PBEsol on HSE06 geometries run on Si-I, Mn_i, charge +2, spin 5/2, about Td symmetry, nucleus: Mn with 10 Si at 2.48 to 2.77 Å, part of the defect and with the most spin finished: Voronoi spin population of the atom = 3.255 electrons